Simulation summary

Task: estimate the r²SCAN result for LaSbO4 (I41/a) (remark: doubtful).
Answer: direction-averaged hole mass m_h (harmonic mean) 4.014 m_0

Task: estimate the r²SCAN result for triclinic Zn4Al3InN4O4 (P1).
Answer: direction-averaged hole mass m_h (harmonic mean) 1.627 m_0, median optical transition energy 8.541 eV and enthalpy of mixing ΔH_mix from the Pca21 end members ZnAlNO and ZnInNO 16.27 meV/atom

Task: estimate the SG4 result for Y3BiO4Se2 (Amm2).
Answer: direction-averaged hole mass m_h (harmonic mean) 0.606 m_0 and enthalpy of mixing ΔH_mix from the I4/mmm end members Bi2O2Se and Y2O2Se 8.865 meV/atom

Task: estimate the OFR2 result for MgCd3Se3Te (P3m1).
Answer: direction-averaged hole mass m_h (harmonic mean) 0.305 m_0